Calculated properties

Mg2Mn2S3Se (space group Cm, monoclinic) by TASK → net moment 0.00 μB per atom
Mn3Co4Ga (space group P4/mmm, tetragonal) by PBEsol → net moment 1.51 μB per atom
tetragonal Sr2NiWO6, +2% uniaxial strain along [001], other dimensions held by r2SCAN → net moment 0.20 μB per atom
RuIrNi3Al5 (space group P-1, triclinic), P-1 order with 67% unlike pairs by PBEsol → bulk modulus 166 GPa